DFT results

When LiTlCdBr4 (#11) is calculated with r2SCAN+rVV10, the mean Bader basin volume V_Bader of Li is 3.7 Å³, the mean Bader basin volume V_Bader of Tl is 32.0 Å³, the mean Bader basin volume V_Bader of Cd is 19.2 Å³ and the mean Bader basin volume V_Bader of Br is 37.1 Å³.